Simulation summary

ordered Mg0.5Cd0.5Sn0.5Ge0.5O3 (R3) by GGA-PBEsol => mean high-frequency relative permittivity 4.639, directionally averaged long-wavelength refractive index 2.154